a-InGaZnO₄ obtained at a quenching rate of 270 K ps⁻¹, O atom (bonded to 1 In and 2 Zn; 3.23 Å from the defect) at interstitial H (charge +1; as a hydroxyl; nearest metals In at 2.4 Å, In at 2.6 Å, Zn at 2.8 Å, Zn at 2.8 Å and Ga at 2.8 Å) by HSE06 on r²SCAN geometries (remark: such values missed their lab check; a learned potential made the glass) => ¹⁷O NMR quadrupolar coupling parameter C_Q 5.72 MHz
hydrogen ingress at the Ni/Si-terminated (111) face of NiSi, axes b < a < c, 1.3 H atoms/nm², from its most stable site on the surface to that up to 2.15 Å deep, no tunneling by RPBE + harmonic transition-state theory on rescaled rev-vdW-DF2 geometries and vibrations (remark: not checked against measurements; a lower route may have been missed) => rate constant at 200 °C expressed as log₁₀(k/s⁻¹) -1.0, rate constant at 300 °C expressed as log₁₀(k/s⁻¹) 1.5, rate constant at 400 °C expressed as log₁₀(k/s⁻¹) 3.3
carbon [#227], under uniaxial tension along [211], all other stress components relaxed by r2SCAN meta-GGA => transverse strain ε⊥ orthogonal to [011̄] and the load under an applied tensile strain of 1% 0.0 %, transverse strain ε⊥ orthogonal to [011̄] and the load under an applied tensile strain of 2.5% -0.1 %, transverse strain ε⊥ orthogonal to [011̄] and the load under an applied tensile strain of 5% -0.2 %, transverse strain ε⊥ orthogonal to [011̄] and the load under an applied tensile strain of 7.5% -0.3 %, transverse strain ε⊥ orthogonal to [011̄] and the load under an applied tensile strain of 10% -0.4 %, transverse strain ε⊥ orthogonal to [011̄] and the load under an applied tensile strain of 12.5% -0.5 %
Ca/Zr co-substituted wurtzite AlN with cation-site fractions of 16.7% Ca and 16.7% Zr, stress-free, single Al₃₂Ca₈Zr₈N₄₈ special quasirandom structure, collective polarization reversal through the hexagonal-BN-like intermediate by r²SCAN+rVV10 => mean displacement of the anion sublattice relative to the cation sublattice 1.116 Å, average dynamical charge per anion along the switching path -3.03 e
H at an interstitial site in amorphous In-Ga oxide (In:Ga = 1:1 at. ratio), avg. over sites by HSE06 hybrid DFT (remark: a learned potential made the glass; not checked against measurements; some of its traps are shallow in r2SCAN, and may ionise in a larger cell) => energy of a hydroxyl with two nearby trapped electrons relative to the hydride in charge state -1 -0.42 eV
aqueous Si-Ge scission with NH₂O⁻ as the etching species (Si(GeH₃)(OH)₂-GeH₃ cluster for SiGe), associative attack at 1 molar etchant, with 3 more water molecules included explicitly by ωB97M-V/SMD//B3LYP-D4 (remark: this method missed its lab check; the change with temperature is unreliable; ωB97M-V's barriers for Ge and SiGe are far above those from measured etch rates) => Gibbs free energy of activation ΔG‡ at 80 °C for the greatest climb from the reactants or any previously reached minimum 39.1 kJ/mol, log10 k (Eyring, per bond, k in s⁻¹, 80 °C, 1 M etchant) 7.1
substitutional nitrogen impurity (N_O) in an amorphous oxide of In and Zn in the atomic ratio 1:3, O site originally coordinated by three In (2.08, 2.11, 2.35 Å) and one Zn (2.15 Å) by r2SCAN meta-GGA (remark: a learned potential made the glass; not checked against measurements, and a related check on crystals missed; a single hole may be bound too weakly; one site in one model) => defect correlation energy U_eff -0.47 eV
gas-phase reaction BH2Br → BBr + H2 by r²SCAN-D4//PBE0-D3(BJ) (remark: not checked against measurements) => ΔrH(298 K) 287.8 kJ/mol
Ir(111), with a quarter layer of O in fcc hollows (2×2), reaction Pt(MeCp)Me3 → C9H15Pt* + H* (dissociative adsorption), 1.02 nm² simulation cell by transition-state theory on rev-vdW-DF2//r²SCAN+rVV10 (remark: r2SCAN+rVV10 missed its lab check on barriers) => log k (base 10, s⁻¹) referenced to the adsorbed state, T = 100 °C 1.1, log k (base 10, s⁻¹) referenced to the adsorbed state, T = 200 °C 3.6, log k (base 10, s⁻¹) referenced to the adsorbed state, T = 300 °C 5.2, log k (base 10, s⁻¹) referenced to the adsorbed state, T = 400 °C 6.3
Si-N bond breaking by aqueous NH₄⁺/HF₂⁻ etchant in the Si nitride model cluster Si(OH)₃-NHSiH₃, associative mechanism, 3 additional explicit waters, preformed etchant complex at 1 mol/L by ωB97M-V/SMD//B3LYP-D4 (remark: this method missed its lab check; ωB97M-V's Si-N barriers are far below those from measured etch rates) => gas-phase electronic contribution to ΔG‡ at 25 °C -56.9 kJ/mol, contribution of implicit solvation to the free energy of activation at 25 °C 36.4 kJ/mol, ZPE correction to the activation free energy at 25 °C 12.7 kJ/mol, thermal enthalpy term ΔH‡_therm of the Gibbs energy of activation at 25 °C -1.7 kJ/mol, −TΔS‡ at 25 °C 57.0 kJ/mol
HfO2/SiO2 on Si(110), mean line of the regular Si atoms inside the amorphous SiO2 on the channel's upper face in a stack by HSE06 ΔSCF (remark: one small model of the interface; includes this model's interface dipole) => EB(Si 2p) relative to E_VBM(Si), calibrated to one measured peak 102.49 eV
wurtzite AlN with Sc on 16.7% of the cation sites, (0001) film at +3% biaxial strain, one quasi-random Al40Sc8N48 cell, lowest unconstrained path found for polarization reversal in 48 formula units by r²SCAN+rVV10 => saddle-point volume per cation site 22.51 Å^3, transition-state c/a ratio 1.480, theoretical band gap (at the transition state) 3.26 eV